Computed values

## Ni3Rh4 (space group Immm)
DFT (r2SCAN) results
volume-specific absorption cross-section σ_abs/V of a small sphere in H₂O (400–700 nm): 9.1 μm²/μm³
volume-specific absorption cross-section σ_abs/V of a small sphere in H₂O (700–1350 nm): 2.4 μm²/μm³

## CaTaO2N (space group Pmc21)
DFT (r2SCAN) results
elastic tensor component C11: 378 GPa
elastic tensor component C12: 97.2 GPa
elastic tensor component C13: 92.1 GPa
elastic tensor component C22: 303 GPa
elastic tensor component C23: 88.3 GPa
elastic tensor component C33: 297 GPa

## Sr2NiScPO3 (space group P4/nmm)
DFT (r2SCAN) results
interband contribution to ε2 at 0.5 eV: 0.14
interband contribution to ε2 at 0.75 eV: 0.14
interband contribution to ε2 at 1 eV: 0.20
interband contribution to ε2 at 1.25 eV: 0.20
interband contribution to ε2 at 1.5 eV: 1.6
interband contribution to ε2 at 2 eV: 2.4

## Nb14RhPd (space group Cmmm)
DFT (r2SCAN) results
PDOS(EF) of niobium 4d orbitals per eV per atom of Nb: 0.82
PDOS(EF) of rhodium 4d orbitals per eV per atom of Rh: 0.40
PDOS(EF) of palladium 4d orbitals per eV per atom of Pd: 0.35

## V4NiPt5 (space group P4/mmm)
DFT (r2SCAN) results
magnetic moment at the Ni site: 0.67 μB

## Cr3Sn2Se6 (space group C2/m)
DFT (r2SCAN) results
EF-referenced center of mass of the occupied Se 4p partial DOS: -3.63 eV

## SrPt5Ge3 (space group Cmcm)
DFT (r2SCAN) results
CIELAB lightness L*: 76
CIELAB a*: 1
yellowness (b*): 3
chroma in the CIE L*a*b* colour space: 4

## LaIrCu4 (space group Cmmm)
DFT (r2SCAN) results
density of electronic states at εF: 0.30 per eV per atom

## Mg2NiSn2 (space group I41/amd)
DFT (r2SCAN) results
per-atom electron population of the occupied Ni(3d) states: 9.0
EF-referenced center of mass of the occupied Ni 3d partial DOS: -1.96 eV
per-atom electron population of the occupied Sn(5s) states: 1.7
EF-referenced center of mass of the occupied Sn 5s partial DOS: -7.32 eV
per-atom electron population of the occupied Sn(5p) states: 3.3
EF-referenced center of mass of the occupied Sn 5p partial DOS: -2.70 eV

## SrAu4As2 (space group P42/mnm)
DFT (r2SCAN) results
CIELAB lightness L*: 75
CIELAB a*: 0.00
yellowness (b*): 0.00
chroma in the CIE L*a*b* colour space: 0.00

## TaRuRhGe (space group I-4m2)
DFT (r2SCAN) results
compression modulus: 253 GPa

## ScAuIn (space group P63/mmc)
DFT (r2SCAN) results
PDOS(EF) of scandium 3d orbitals per eV per atom of Sc: 0.77
PDOS(EF) of gold 5d orbitals per eV per atom of Au: 0.085
PDOS(EF) of indium 5s orbitals per eV per atom of In: 0.051
PDOS(EF) of indium 5p orbitals per eV per atom of In: 0.29

## Pd2AgAu5 (space group Pbam)
DFT (r2SCAN) results
ρλ along the worst axis: 12.6 ×10⁻¹⁶ Ω m²

## BiTaTe2 (space group P1)
r²SCAN+rVV10 results
per-atom electron population of the occupied Bi(6s) states: 1.9
EF-referenced center of mass of the occupied Bi 6s partial DOS: -10.93 eV
per-atom electron population of the occupied Bi(6p) states: 2.9
EF-referenced center of mass of the occupied Bi 6p partial DOS: -2.65 eV
per-atom electron population of the occupied Ta(5d) states: 4.2
EF-referenced center of mass of the occupied Ta 5d partial DOS: -2.59 eV

## RbIn2UBr8 (space group P2/m)
hybrid DFT (HSE06) results
calculated lowest direct bandgap: 0.25 eV

## YAlS3 (space group Ama2)
r²SCAN + SOC results
valence-band spin-splitting energy: 2 meV
spin splitting ΔCB: 0.00 meV

## LaRhZn (space group C2/m)
DFT (r2SCAN) results
volume-specific absorption cross-section σ_abs/V of a small sphere in H₂O (400–700 nm): 15 μm²/μm³
volume-specific absorption cross-section σ_abs/V of a small sphere in H₂O (700–1350 nm): 5.8 μm²/μm³

## HfH2Po (space group R3m)
r²SCAN shifted to the HSE06 gap + SOC results
long-wavelength limit of the optical refractive index n∞: 4.58
ε_inf: 20.9
refractive index at 589 nm: 3.45
double refraction at long wavelengths: 0.552
double refraction for 589 nm light: 0.995
direct absorption onset at α = 1 μm⁻¹: 0.68 eV

## Na3CoH6 (space group Pnma)
DFT (r2SCAN) results
formation energy relative to the convex hull: 0.0 meV atom⁻¹
E_coh: 2.51 eV per atom
calculated density: 2.11 g/cm^3

## Fe6Si2B (space group P-62m)
DFT (r2SCAN) results
d(log moment)/d(log volume): 0.61
inverse volume compressibility: 208 GPa

## La8PtCu2 (space group C2/m)
DFT (r2SCAN) results
mean Bader charge on lanthanum atoms: 0.72 e
mean Bader charge on platinum atoms: -2.31 e
mean Bader charge on copper atoms: -1.71 e

## ordered Hf0.5Zr0.5Pd2In (space group P-6m2)
DFT (r2SCAN) results
optical dielectric constant (real part, 633 nm): 11
imaginary relative permittivity (2nk) at 633 nm: 8.9

## LaRuGe2 (space group P21/m)
DFT (r2SCAN) results
Ru–Ge nearest-neighbor distance: 2.40 Å
La–Ge nearest-neighbor distance: 3.11 Å

## Sc2OI3 (space group C2/m)
DFT (r2SCAN) results
r2SCAN band gap before spin-orbit correction: 0.49 eV